crystal  space group  system  method  remark  result
cubic Al1 Os1  #221  Sb diffusion via vacancies, substitutional on the Os site, paired with V_Os  optB86b-vdW on r²SCAN geometries  the same calculation in r2SCAN missed its lab check; an upper bound  activation energy of diffusion at a fixed vacancy concentration 2.75 eV
cubic Ru1 Ti1  #221  Ag dopant on a Ru site  DFT (r2SCAN)  -  Bader charge of Ag -0.99 e; magnetic moment of Ag 0 μB; relaxation volume 4.3 Å³; shortest Ag-Ti distance 2.71 Å; shortest Ag-Ru distance 3.07 Å
hafnium zirconate  #7  Mn dopant on a Hf site, polar orthorhombic phase, Hf and Zr in alternate (001) planes, charge -2, spin 5/2, about C1 symmetry, nucleus: Mn with 6 O at 2.09 to 2.34 Å, part of the defect and with the most spin  hybrid DFT (HSE06)  transition-metal guests' couplings missed their lab check; the orbital term is left out, and may be large  principal ⁵⁵Mn hyperfine value (smallest in size) -161 MHz; principal ⁵⁵Mn hyperfine value (middle in size) -163 MHz; principal ⁵⁵Mn hyperfine value (largest in size) -164 MHz; core-polarization part of the isotropic ⁵⁵Mn hyperfine coupling -240 MHz
amorphous indium-zinc oxide (1:3 In:Zn)  -  O atom (neighbours Zn at 2.06 Å (which has 4 O), Zn at 2.08 Å (4 O), In at 2.13 Å (4 O), In at 2.17 Å (5 O); 2.64 Å from the defect) at an O vacancy holding one H (charge +1; as H on metal; the missing O was bonded to 1 In and 3 Zn; nearest metals Zn at 1.7 Å, Zn at 2.2 Å, In at 2.2 Å, Zn at 2.5 Å and Zn at 3.2 Å)  LAK on r²SCAN geometries  such values missed their lab check; a learned potential made the glass  quadrupole coupling C_Q of ¹⁷O 2.22 MHz; field-gradient asymmetry η 0.45
AlF3  -  recoiling F atom, α-AlF3 structure, bonded to 2 Al, 176-atom cell at 0 K, kicked about 3° off [10-10], 49° from pointing at a bonded neighbour, on a line that passes 0.3 Å from the F atom 5.0 Å ahead, one trajectory after a recoil of 29.7 eV  r²SCAN molecular dynamics  -  kinetic energy of the struck atom (at 340.71 fs) 0.03 eV
wurtzite GaN  P63mc  P on N's site next to interstitial N, charge 0, spin 1/2, about Cs symmetry, nucleus: Ga with 3 N at 1.92 to 1.93 Å and 1 P at 2.17 Å, 2.17 Å from the atom with the most spin  PBEsol on HSE06 geometries  the isotropic part lacks core polarization  isotropic ⁶⁹Ga hyperfine coupling a -46.5 MHz; axial ⁶⁹Ga hyperfine coupling b (A∥ = a + 2b) -2.87 MHz
reaction of H₃O⁺(aq) with the low-k SiOCH model cluster Si(CH₃)F₂-OSiH₃ that hydrolyzes the Si–O bond  -  with 3 extra explicit water molecules and 1 M etchant, via an associative route  ωB97M-V/SMD//B3LYP-D4  this method missed its lab check; probably too high, as the hydronium must stay beside the bond  electronic energy of the reactant complex relative to the separated reactants -21.6 kJ/mol; electronic energy of the first transition state relative to the separated reactants (Si-O forms) 4.3 kJ/mol; electronic energy of the first intermediate relative to the separated reactants (adduct) 0.0 kJ/mol; electronic energy of the second transition state relative to the separated reactants (H transfer) 31.7 kJ/mol; electronic energy of the second intermediate relative to the separated reactants (adduct) 20.7 kJ/mol; electronic energy of the third transition state relative to the separated reactants (Si-O breaks and H transfer) 22.8 kJ/mol
beta-gallia  #12  complex of a Zn dopant on a Ga site and a Zr dopant on a Ga site, charge 0, on the Ga site with 6 O at 1.94 to 2.07 Å, atom: Zn with 6 O at 1.99 to 2.29 Å, part of the defect  HSE06 ΔSCF on r²SCAN geometries  such values missed their lab check, which had only other elements  core-level Zn 2p binding-energy shift (relative to Zn on Ga's site at charge -1) 0.59 eV
wurtzite AlN with Ca on 2.08% of the cation sites and O on 2.08% of the anion sites  -  stress-free, one quasi-random Al47CaN47O cell, uniform polarization reversal through the layered hexagonal structure  DFT (PBEsol)  not checked against measurements  switching barrier 186.1 meV per formula unit; energy of the reversed state relative to the start, with the dopants left in place 0.0 meV per formula unit; spontaneous polarization (half the charge switched along c) 130.9 μC/cm²
CH2CH2OH adsorbed on Ir(111) precovered with 1.9 hfac per nm²  -  1.61 nm² cell, hfac: hexafluoroacetylacetonate  rev-vdW-DF2  -  net Bader charge on the adsorbate 0.07 e; work function change on adsorption -0.31 eV; highest harmonic wavenumber of the adsorbate 3358 cm-1
borophosphosilicate glass with three B and two P to 14 Si (modelled as Si28B6P4O75)  -  reaction B-O + H2S → B-SH + H-O of one molecule with one B-O bond, at one 1.35 Å bond picked as typical, with the attacked B bonded to 3 O, and the leaving O to 1 B and 1 Si at an angle of 142° to the bond  rev-vdW-DF2 on r²SCAN+rVV10 geometries  the same calculation in r2SCAN+rVV10 missed its lab check on reaction energies; the glass is a bond-switching model  reaction energy (from the free gas and the empty glass, negative if favourable) 0.88 eV
OH/H-terminated AlN(101̄0) (one OH on each surface Al, one H on each surface N)  -  band of the antisymmetric Si-C stretch of CH3 bonded to Si (mixed with the rock of CH3 bonded to Si; 2 modes per cell) at the reacting site after the step O-H* + SiMe3(NMe2) → O-SiMe3* + HNMe2, cell covering 0.9 square nanometres  rev-vdW-DF2  the product may have lower forms  mean length of the stretching bonds 1.879 Å